Sc2Mo3O12 (P-42_1m), (101) surface by r²SCAN → surface formation energy 0.43 J m-2
Rb2LiLaH6 (Fm-3m), (331) surface by r²SCAN → surface formation energy 0.25 J m-2
BaCoGa6 (P4/mmm), (210) surface, non-spin-polarized by GGA-PBEsol → surface formation energy 0.95 J m-2
Mg13InTe7Se7 (R3), (10-11) surface by r²SCAN (remark: may be polar) → surface formation energy 0.46 J m-2
Rh4Al3Sn2 (I4/mmm), (001) surface by r²SCAN → surface formation energy 0.23 J m-2
Mg7NiO8 (P4/mmm), (100) surface by r²SCAN+U → surface formation energy 1.10 J m-2
Mg2Ni3Pt (R-3m), (11-23) surface by r²SCAN → surface formation energy 1.84 J m-2
RhZnP (Pnma), (112) surface by r²SCAN (remark: perhaps lowered by a distortion) → surface formation energy 0.74 J m-2
(CO2)(TeF6) (P2/m), (001) surface by r²SCAN+rVV10 → surface formation energy 0.12 J m-2
Zr2GeO6 (P2/c), (131) surface by r²SCAN → surface formation energy 1.33 J m-2
CsDyMgSe3 (Cmcm), (010) surface by r²SCAN+rVV10 → surface formation energy 0.37 J m-2
Cs2AgAsTe4 (Fddd), (012) surface by r²SCAN+rVV10 → surface formation energy 0.25 J m-2
CaCoGa5 (P4/mmm), (112) surface, non-spin-polarized by r²SCAN → surface formation energy 1.01 J m-2
full-Heusler Co2MnSi, (111) surface by r²SCAN → surface formation energy 2.81 J m-2
MgGe2O5 (Cmcm), (110) surface by r²SCAN → surface formation energy 0.84 J m-2
Y2Pd (Pnma), (012) surface by r²SCAN → surface formation energy 1.18 J m-2